Computed values

LaGaOS2 (#57), antisite O on the S sublattice, Wyck. 4d, x/a = 0.34, y/b = 0.51, z/c = 0.25
functional: r²SCAN with HSE06 band edges
zero phonon line (hole capture at charge -2): 2.28 eV
relaxation energy (hole capture at charge -2): 1.42 eV
emission peak if radiative (hole capture at charge -2): 0.87 eV
emission width at 300 K (hole capture at charge -2): 0.66 eV

titanite-type CaAlSiO4F, Si vacancy defect
functional: r²SCAN with HSE06 band edges
remark: further charges may be stable
zero phonon line (electron capture at charge -2): 3.70 eV
relaxation energy (electron capture at charge -2): 4.30 eV
mean phonon energy (electron capture at charge -2): 83 meV
lower bound on the Huang Rhys factor (electron capture at charge -2): 52.0
classical barrier to nonradiative capture (electron capture at charge -2): 0.02 eV

Zn3TeS2 (Cc), Li on Zn's site, site 4a at 0.04 0.24 0.5
functional: r²SCAN with HSE06 band edges
remark: further charges may be stable
zero phonon line (electron capture at charge 0): 2.12 eV

chalcopyrite AgGaS2 (#122), antisite S on the Ga sublattice
functional: HSE
zero phonon line (electron capture at charge 0): 1.25 eV
relaxation energy (electron capture at charge 0): 0.37 eV
mean phonon energy (electron capture at charge 0): 31 meV
lower bound on the Huang Rhys factor (electron capture at charge 0): 12.0
classical barrier to nonradiative capture (electron capture at charge 0): 0.53 eV
emission peak if radiative (electron capture at charge 0): 0.88 eV